Calculated properties

Calculations on MnFe2Ni9 (space group No. 164) with WC yield a computed band gap of 0.00 eV.
With PBE0@PBE, we obtain for KNO2 (space group No. 8) a computed band gap of 5.25 eV.
With PBEsol, we obtain for Ba2NbTiO6 (space group No. 123) (+2% biaxial strain in (110), no Poisson relaxation) a computed band gap of 0.00 eV.
With PBE, we obtain for Sc2InBN4 (space group No. 65) a computed band gap of 0.00 eV.